Simulation summary

r²SCAN run on Mg6CuIn in I4/mmm finished: avg. Bader vol. (Mg) = 16.2 Å³, avg. Bader vol. (Cu) = 27.9 Å³, avg. Bader vol. (In) = 40.6 Å³
r2SCAN+rVV10 shifted to the HSE06 gap run on NaAuI2 in R-3m finished: RI (long-wavelength limit) = 1.92, high-frequency dielectric constant ε∞ = 3.67, optical constant n at 589 nm = 1.98, Δn(λ → ∞) = 0.387, Δn at 589 nm = 0.439, Abbe number Vd = 21
HSE run on LiCaBi in Pnma finished: calculated direct gap Eg^dir = 1.04 eV, calculated electronic band gap Eg with SOC included = 0.47 eV, calculated SOC-corrected minimum direct gap = 0.47 eV
r²SCAN run on LaIrBN in P4/nmm, 193Ir Mössbauer spectrum finished: Ir isomer shift relative to Ir metal = 0.70 mm/s